Computed values

## monoclinic Cu$_4$TiSiSe$_2$Te$_4$ [Cm, no. 8]
DFT (LDA) results
remark: doubtful: it includes the strain energy of another functional's geometry
E$_{mix}$ (ref. Cu$_2$TiSeTe$_2$ and Cu$_2$SiSeTe$_2$, both Cmc21): 75.65 meV/atom